Within r²SCAN, the 10 non-hydroxyl O atoms (those within 4 Å of the defect) at interstitial H (charge -1; as a hydroxyl; nearest metals In at 2.4 Å, In at 2.7 Å, In at 2.7 Å, In at 2.7 Å and In at 2.8 Å) in amorphous In-Zn mixed oxide with a molar In-to-Zn ratio of 5:1 (remark: not checked against measurements; a learned potential made the glass; it may ionize in a larger cell; metals trap two of the electrons, and in HSE06 such forms are almost never as stable as charge +1; without the cell's charged background, about 0.2 eV higher per unit of positive charge) is found to have an average initial-state O 1s core-level binding energy shift relative to the same atoms in the defect-free structure of -0.02 eV.
Within rev-vdW-DF2, the Al(CH3)2Cl/NiAl(110) adsorption system (Al/Ni-terminated, 8.5 CO/nm² preadsorbed) (0.94 nm² cell) (remark: this method missed its lab check on clean surfaces; it binds differently on the clean surface) is found to have a weakening of adsorption relative to the clean surface (positive if weaker) of 0.58 eV.
an isolated pair of neutral Cl and Ba atoms (lowest electronic state found, head-on collision, by centre-of-mass energy) was studied in scalar-relativistic LDA (remark: not checked against measurements), where its r_min(E = 1 eV) equals 1.900 angstrom, its r_min(E = 3 eV) equals 1.833 angstrom, its r_min(E = 10 eV) equals 1.673 angstrom, its r_min(E = 30 eV) equals 1.443 angstrom, its r_min(E = 100 eV) equals 1.143 angstrom and its r_min(E = 300 eV) equals 0.853 angstrom.
Within RPBE, the Σ13 (111) twist grain boundary in fcc Rh (remark: the same calculation in r2SCAN missed its lab check) is found to have an EGB of 0.600 J m-2.
Within r²SCAN, Ru diffusing by the vacancy mechanism in TiN (titanium(III) nitride) in Fm-3m (on N's site, paired with a vacancy of N) (remark: this method missed its lab check) is found to have a Q at fixed vacancy concentration of 2.75 eV.
Within HSE06 on r2SCAN geometries, an In atom (bonded to 5 O; 2.57 Å from the defect) at interstitial H (charge +1; as a hydroxyl; nearest metals In at 2.6 Å, In at 2.7 Å, In at 2.8 Å, Ga at 2.8 Å and Zn at 2.9 Å) in InGaZnO4 quenched into the amorphous state at 270 K ps⁻¹ (remark: such values missed their lab check, which had only other elements; a learned potential made the glass; includes a lasting rearrangement of the glass) is found to have a ¹¹⁵In C_Q of -175 MHz.
Within ωB97M(2)//PBE0-D3(BJ), the gas-phase reaction Co(iPr-amd)2 → CoH(iPr-amd) + CH3CH(CH3)NC(CH3)NC(CH3)CH3 (iPr-amd: N,N'-diisopropylacetamidinate) (remark: the same calculation in ωB97M-V missed its lab check on main-group barriers; the saddle lies below the separated products) is found to have an activation enthalpy at 298 K (one step) of 160.3 kJ/mol.
TaCl5 on bare alpha-Al2O3(0001) (coverage 0.73 per nm², intact) was studied in ωB97M-V//r2SCAN+rVV10 (remark: not checked against measurements), where its Ead (negative values indicate attraction to the surface) equals -3.16 eV.
Within HSE06 on r2SCAN geometries, Ge (Fd-3m) doped with 1.85 at.% substitutional Bi (8.1×10²⁰ cm⁻³) (periodic array of neutral dopants, at the undoped r2SCAN lattice, no spin-orbit coupling, conduction band edge taken at L) (remark: not checked against measurements) is found to have a free-electron count per dopant of 1.
the gas-phase formation of InCl2I and HCl from InCl3 and HI by protonolysis was studied in transition-state theory with Eckart tunneling on CCSD(T)//ωB97X-D3(BJ) (remark: the same calculation in ωB97M-V missed its lab check on rates; overstated, as the saddle lies below the reactants; its basis overbinds saddles with such heavy atoms, so the barrier is probably too low), where its log₁₀ of the rate coefficient in cm³ molecule⁻¹ s⁻¹ at 100 °C in the high-pressure limit equals -11.0, its log₁₀ of the rate coefficient in cm³ molecule⁻¹ s⁻¹ at 200 °C in the high-pressure limit equals -11.4, its log₁₀ of the rate coefficient in cm³ molecule⁻¹ s⁻¹ at 300 °C in the high-pressure limit equals -11.7 and its log₁₀ of the rate coefficient in cm³ molecule⁻¹ s⁻¹ at 400 °C in the high-pressure limit equals -11.8.
Within PBEsol on r2SCAN+rVV10 geometries, a free-standing (010) slab of monoclinic (P21/c) HfO2 with 6 cation layers (2×1 cell, bare) (remark: not checked against measurements) is found to have a γ_surf (mean of both faces) of 1.48 J m-2, a relative energy ΔE referenced to monoclinic P21/c bulk of 405.1 meV per cation and a vacuum-level difference ΔE_vac between the two sides (absolute value) of 0.00 eV.
Bis(cyclopentadienyl)cobalt adsorbed on a full inhibitor layer of (dimethylamino)trimethylsilane (bound by SiMe3(NMe2) + H* → SiC3H9* + C2H7N; 2.8 per nm²) on amorphous SiO2 with 4.1 OH/nm² (1.45 nm² cell) was studied in rev-vdW-DF2//r2SCAN+rVV10 (remark: not checked against measurements; one patch of a glass that a learned potential made; the slab has a lower form), where its molecular adsorption energy (negative if bound) equals -0.45 eV.
Within r2SCAN+rVV10 with HSE06 band edges, Nb on In's site in zinc-blende InAs in F-43m (remark: a charge may not be stable; this method missed its lab check on levels) is found to have a zero-phonon transition energy for electron capture by the q = +2 defect of 0.27 eV, an E_rel (e⁻ capture at q = +2) of 0.11 eV, a ⟨ħω⟩ (e⁻ capture, initial q = +2) of 22 meV, a HR factor S, lower limit (e⁻ capture, charge state +2) of 5.0 and a classical barrier for nonradiative electron capture in the +2 charge state of 0.06 eV.
The N_Si defect in beta-trisilicon tetranitride in P6_3/m (net spin 1 μB at charge -2 and 0 μB at charge -3) was studied in DD-r2SCAN (remark: such values missed their lab check), where its vertical transition energy for radiative electron capture, initial charge state -2 equals 0.65 eV, its vertical excitation energy from the defect level to the CBM, initial charge state -3 equals 4.60 eV, its vertical emission energy for radiative hole capture at charge state -3 equals 2.35 eV and its Franck-Condon photoionization energy for hole release from charge -2 equals 6.30 eV.
YAl2Ge2 in P-3m1 (r2SCAN structure) was studied in PBEsol + Boltzmann transport with a constant mean free path (remark: the same calculation in r2SCAN missed its lab check; so anisotropic that a polycrystal's value can lie far from the mean), where its effective carrier density derived from the magnitude of the averaged Hall coefficient at 295 K equals 1.17 ×10²² cm⁻³ and its Hall mobility per nm of mean free path at 295 K equals 2.98 cm²/Vs.
Within PBE0-D3(BJ)//ωB97X-D3(BJ), the gas-phase ion-pair formation e⁻ + InCl2(Me-amd) → InCl(Me-amd)⁺ + Cl⁻ + e⁻ (Me-amd: N,N'-dimethylacetamidinato) (remark: not checked against measurements) is found to have a minimum energy thermochemically required for the reaction at 0 K of 6.84 eV.
Within r2SCAN+rVV10, the reaction Si-O + H2O → Si-OH + H-O of one molecule with one Si-O bond in glassy SiO_x at x = 1.75 (Si40O70 structural model) (at one 1.64 Å bond picked for a low transition state and for a low product, with the attacked Si bonded to 3 O and 1 Si, and the leaving O to 2 Si at an angle of 139° to the bond) (remark: not checked against measurements; the glass is a bond-switching model) is found to have an encounter complex energy relative to the infinitely separated molecule and glass of -0.43 eV.
Within r²SCAN, interstitial C at the asymmetric 53° grain boundary (12 -10 -2 3)/(-4 -6 10 13) in hcp Ru (site ranked 10 of 123 from the most stable by a learned potential, 0.77 solute atoms per nm²) (remark: not checked against measurements; it moved off that site as it relaxed) is found to have a solute segregation energy with respect to the most stable solute site in bulk Ru (negative for attraction) of -1.56 eV.
Within HISS, an O vacancy near the interface of a-SiO2 on ML MoS2 (2.7 Å into the amorphous SiO2 from interface 1, at a site bonded to 2 Si, Fermi level at the VBM of monolayer MoS2, against O2 molecules) (remark: one site in one model; not converged with the cell's size; not checked against measurements) is found to have a formation energy, charge state +2 of 5.77 eV.
Within r2SCAN-D4//ωB97X-D3(BJ), the gas-phase dissociative electron attachment e⁻ + SiCl2(OEt) → SiCl(OEt)⁻ + Cl (remark: not checked against measurements) is found to have a minimum energy thermochemically required for the reaction at 0 K of 2.41 eV.
The Mg_i defect in AlAs (aluminium arsenide) was studied in r²SCAN, where its QTAIM charge of the Mg atom with the defect in the +2 charge state equals 1.63 e.
Within r2SCAN+rVV10, the reaction Si-O + H2O → Si-OH + H-O of one molecule with one Si-O bond in a-Al2SiO5 (at one 1.61 Å bond picked for a low product, with the attacked Si bonded to 4 O, and the leaving O to 1 Si and 1 Al at an angle of 113° to the bond, before the molecule comes) (remark: a learned potential made the glass) is found to have a net Bader charge of the silicon atom under attack of 3.22 e and a partial charge (Bader) on the leaving O of -1.62 e.
Si (elemental silicon) in Fd-3m (under a constant hydrostatic pressure of 4 GPa, in tension along [111], other stresses relaxed, stress and strain counted from the hydrostatic state) was studied in r²SCAN, where its transverse strain along [1-10] at 1% tensile strain equals -0.2 %, its transverse strain along [1-10] at 2.5% tensile strain equals -0.5 %, its transverse strain along [1-10] at 5% tensile strain equals -0.9 %, its transverse strain along [1-10] at 7.5% tensile strain equals -1.3 %, its transverse strain along [1-10] at 10% tensile strain equals -1.6 % and its transverse strain along [1-10] at 12.5% tensile strain equals -1.8 %.
A C atom (bonded to 3 H and C) of intact adsorbed BuSH on adsorbate-free Mo(110) (coverage 0.89 per nm²) was studied in r2SCAN on r2SCAN+rVV10 geometries (remark: at best metastable, as a reacted form is lower), where its initial-state Bader charge of C (no core hole) equals 0.04 e.
H migration by the interstitial mechanism in NbC in Fm-3m was studied in r2SCAN+rVV10 on rescaled r2SCAN geometries (remark: not checked against measurements; the barrier differs much at the rougher settings that chose the path), where its migration barrier for 3D diffusion without ZPE correction equals 0.52 eV and its 3D diffusion barrier with r2SCAN zero-point correction equals 0.38 eV.
Within r2SCAN + one-dimensional multiphonon theory with HSE06 coupling, Hg on Si's site in zinc-blende SiGe in F-43m (an ordered alloy, net spin 2 μB at charge 0 and 1 μB at charge -1) (remark: the spin is unsure; the carrier changes its orbital on the way; from an extrapolated curve; other routes probably dominate; such values missed their lab check badly, and real capture can be far faster) is found to have a direct multiphonon hole capture cross-section at room temperature, charge state -1 of 7.3e-17 cm².
A Ti atom (bonded to 5 N at 1.91 to 2.09 Å; 2.1 Å from the defect's centre; 0.4 Å into the electrode from the electrode's outer plane) at an O vacancy (1.6 Å into the monoclinic HfO2(010) from the electrode's outer plane) in a stack of stack of HfO2 (monoclinic, (010) orientation) between TiN(001) electrodes with its oxygen content raised by 7.5 atoms/nm² was studied in r2SCAN ΔSCF (remark: atoms' shifts narrowly missed their lab check; one small model of the interface; a lower structure may be missing), where its Ti 2p3/2 binding energy relative to the Fermi level, calibrated to one measured line equals 455.36 eV and its Ti 2p XPS chemical shift from the mean line of the electrode interior in the defect-free stack equals 0.21 eV.
Within transition-state theory with Eckart tunneling on r2SCAN-D4//ωB97X-D3(BJ), the vapor-phase conversion of TaCl5 to Ta(CH3CH(CH3)O)Cl4 by protonolysis with CH3CH(CH3)OH (byproduct HCl) (remark: the same calculation in ωB97M-V missed its lab check on rates; overstated, as the saddle lies below the reactants) is found to have a log₁₀ of the rate coefficient in cm³ molecule⁻¹ s⁻¹ at 100 °C in the high-pressure limit of -12.0, a log₁₀ of the rate coefficient in cm³ molecule⁻¹ s⁻¹ at 200 °C in the high-pressure limit of -12.7, a log₁₀ of the rate coefficient in cm³ molecule⁻¹ s⁻¹ at 300 °C in the high-pressure limit of -13.1 and a log₁₀ of the rate coefficient in cm³ molecule⁻¹ s⁻¹ at 400 °C in the high-pressure limit of -13.3.
the gas-phase dissociative electron attachment e⁻ + SiH3(NEtMe) → SiH2(NEtMe)⁻ + H was studied in r2SCAN-D4//ωB97X-D3(BJ) (remark: not checked against measurements), where its minimum energy thermochemically required for the reaction at 0 K equals 2.59 eV.
Within r²SCAN, P substituting for Cu at the coincidence interface of Al-terminated θ-CuAl2(001) with TiN(001) (one solute atom per 0.72 nm², matched at 1:4 surface cells, rotated by 0°, TiN strained by 0.3% and 0.3%) (remark: this method missed its lab check; an idealized interface, with no sites tried inside the TiN) is found to have a Rice-Wang change in work of separation per solute atom, solute on the TiN fracture surface (negative if embrittling) of 0.23 eV and an areal change in work of separation caused by the solute (negative if embrittling), solute on the TiN fracture surface of 0.05 J m-2.
Within HSE06 on r2SCAN geometries, a Ga atom (bonded to 5 O; 3.71 Å from the defect) at interstitial H (charge +1; as a hydroxyl; nearest metals Ga at 2.3 Å, Ga at 2.5 Å, Ga at 2.6 Å, In at 2.7 Å and In at 3.5 Å) in amorphous In-Ga-Zn oxide (In:Ga:Zn = 2:2:1) (remark: such values missed their lab check; a learned potential made the glass; includes a lasting rearrangement of the glass; the sign means little, as η is near 1) is found to have a ⁷¹Ga quadrupole coupling constant (C_Q) of -8.7 MHz.
Within r²SCAN, an O atom (bonded to 3 Ga; to 2 Ga without the defect; 3.29 Å from the defect) at an O vacancy (charge +2; the missing O was bonded to 2 In and 2 Ga; nearest metals In at 2.1 Å, Ga at 2.4 Å, Ga at 2.5 Å, In at 2.5 Å and Ga at 3.6 Å) in amorphous In-Ga mixed oxide with a molar In-to-Ga ratio of 1:2 (remark: such values missed their lab check; a learned potential made the glass) is found to have a nuclear quadrupole coupling constant C_Q of ¹⁷O of 5.30 MHz and a η (EFG) of 0.53.